Computed values

diamond cubic Si (space group No. 227), vacancy–Cl defect pair (V_{Si}–Cl_{i}), total spin moment of 0 μB in the +1 charge state and 1 μB in the 0 charge state / DD-r2SCAN (remark: may be a broken-symmetry spin state; such barriers missed their lab check, and real ones can be far lower) / Marcus hole-capture barrier, q = 0: 0.38 eV
monoclinic HfO2 (space group P2_1/c, No. 14), technetium dopant on a hafnium site, net spin moment: 3 μB for charge 0, 2 μB for charge -1 / HISS (remark: such barriers missed their lab check, and real ones can be far lower) / nonradiative electron capture barrier in the Marcus approximation, charge state 0 before capture: 0.44 eV